C7H6FNO (space group P21/c) by r2SCAN + spin-orbit coupling → valence spin splitting 0.00 meV, valence spin splitting coefficient α 0.00 eV Å, conduction spin splitting 0.00 meV, conduction spin splitting coefficient α 0.00 eV Å
cubic Co1 Li1 Sb1 Sc1 (space group F$\bar{4}$3m) by r2SCAN + spin-orbit coupling → valence spin splitting 5 meV, conduction spin splitting 0.00 meV
ZrHSeI (space group R3m) by r2SCAN + spin-orbit coupling → valence spin splitting 120 meV, conduction spin splitting 23 meV
orthorhombic ordered Ga$_{1.5}$Al$_{0.5}$Br$_{3}$ (space group Cmc2$_{1}$) by r2SCAN + spin-orbit coupling → valence spin splitting 8 meV, conduction spin splitting 0.00 meV, conduction spin splitting coefficient α 0.10 eV Å
tetragonal Au2 F8 Sr1 (space group I422) by r2SCAN + spin-orbit coupling → valence spin splitting 2 meV, conduction spin splitting 0.00 meV
orthorhombic Al5 P3 Se3 (space group Pmm2) by r2SCAN + spin-orbit coupling → valence spin splitting 0.00 meV, conduction spin splitting 0.00 meV
trigonal Ca6 Cl1 I2 N3 (space group P$\bar{3}$m1) by r2SCAN + spin-orbit coupling → valence spin splitting 0.00 meV, valence spin splitting coefficient α 0.00 eV Å, conduction spin splitting 0.00 meV, conduction spin splitting coefficient α 0.00 eV Å
triclinic Cs1 S3 (space group P$\bar{1}$) by r2SCAN + spin-orbit coupling → valence spin splitting 0.00 meV, valence spin splitting coefficient α 0.00 eV Å, conduction spin splitting 0.00 meV, conduction spin splitting coefficient α 0.00 eV Å
monoclinic Hg1 O7 P2 Zn1 (space group C2) by r2SCAN + spin-orbit coupling → valence spin splitting 5 meV, valence spin splitting coefficient α 0.09 eV Å, conduction spin splitting 0.00 meV
orthorhombic Ba1 Cu2 Se4 Zr1 (space group I222) by r2SCAN + spin-orbit coupling → valence spin splitting 0.00 meV, conduction spin splitting 32 meV
monoclinic B21 H18 K1 (space group C2) by r2SCAN + spin-orbit coupling → valence spin splitting 0.00 meV, conduction spin splitting 0.00 meV
K3Sr2PaTe6 (space group C2/m) by r2SCAN + spin-orbit coupling → valence spin splitting 0.00 meV, valence spin splitting coefficient α 0.00 eV Å, conduction spin splitting 0.00 meV, conduction spin splitting coefficient α 0.00 eV Å
monoclinic O2 Ta1 (space group P2$_{1}$/c) by r2SCAN + spin-orbit coupling → valence spin splitting 0.00 meV, valence spin splitting coefficient α 0.00 eV Å, conduction spin splitting 0.00 meV, conduction spin splitting coefficient α 0.00 eV Å
monoclinic B1 Na1 O3 Ra1 (space group C2/m) by r2SCAN + spin-orbit coupling → valence spin splitting 0.00 meV, valence spin splitting coefficient α 0.00 eV Å, conduction spin splitting 0.00 meV, conduction spin splitting coefficient α 0.00 eV Å
Zn3(PO4)2 (space group P21/c) by r2SCAN + spin-orbit coupling → valence spin splitting 0.00 meV, valence spin splitting coefficient α 0.00 eV Å, conduction spin splitting 0.00 meV, conduction spin splitting coefficient α 0.00 eV Å
cubic I6 Na1 Rb2 Sc1 (space group Fm$\bar{3}$m) by r2SCAN + spin-orbit coupling → valence spin splitting 0.00 meV, valence spin splitting coefficient α 0.00 eV Å, conduction spin splitting 0.00 meV, conduction spin splitting coefficient α 0.00 eV Å
orthorhombic NaCHN$_{4}$·H$_{2}$O (space group Pmma) by r2SCAN + spin-orbit coupling → valence spin splitting 0.00 meV, valence spin splitting coefficient α 0.00 eV Å, conduction spin splitting 0.00 meV, conduction spin splitting coefficient α 0.00 eV Å
monoclinic Ga2 S3 (space group P2$_{1}$/c) by r2SCAN + spin-orbit coupling → valence spin splitting 0.00 meV, valence spin splitting coefficient α 0.00 eV Å, conduction spin splitting 0.00 meV, conduction spin splitting coefficient α 0.00 eV Å
monoclinic Na2 O3 Sn1 (space group C2/m) by r2SCAN + spin-orbit coupling → valence spin splitting 0.00 meV, valence spin splitting coefficient α 0.00 eV Å, conduction spin splitting 0.00 meV, conduction spin splitting coefficient α 0.00 eV Å
monoclinic C$_{13}$H$_{11}$N (space group P2$_{1}$) by r2SCAN + spin-orbit coupling → valence spin splitting 0.00 meV, conduction spin splitting 0.00 meV
Ba3S4I2 (space group C2/c) by r2SCAN + spin-orbit coupling → valence spin splitting 0.00 meV, valence spin splitting coefficient α 0.00 eV Å, conduction spin splitting 0.00 meV, conduction spin splitting coefficient α 0.00 eV Å
RbGe (space group I41/acd) by r2SCAN + spin-orbit coupling → valence spin splitting 0.00 meV, valence spin splitting coefficient α 0.00 eV Å, conduction spin splitting 0.00 meV, conduction spin splitting coefficient α 0.00 eV Å
trigonal Se3 Sn1 Sr2 (space group P$\bar{3}$m1) by r2SCAN + spin-orbit coupling → valence spin splitting 0.00 meV, valence spin splitting coefficient α 0.00 eV Å, conduction spin splitting 0.00 meV, conduction spin splitting coefficient α 0.00 eV Å
orthorhombic S3 Se1 Sn1 Zr1 (space group Pmn2$_{1}$) by r2SCAN + spin-orbit coupling → valence spin splitting 11 meV, valence spin splitting coefficient α 0.24 eV Å, conduction spin splitting 4 meV